First-principles data

Crystal & Space group & System & Method & Remark & Result \\
\hline
Ag₅CuSn₆ & P3̄m1 & -1.5% biaxial strain in the (0001) plane, other dimensions held & vdW-DF-cx & doubtful & energy relative to the unstrained cell 5.234 meV/atom \\
SnPtSe4 & P2/m & - & PBE+D3(BJ) & - & formation energy -0.39 eV/atom \\
Cd₃Zn₃S₄Se₂ & P3m1 & -1% biaxial strain in the (0001) plane & Stillinger-Weber (force field) & - & volume 22.9 Å³/atom \\
KFeAs3O9 & R3 & - & PBE+U & - & magnetic moment 0.29 μB/atom \\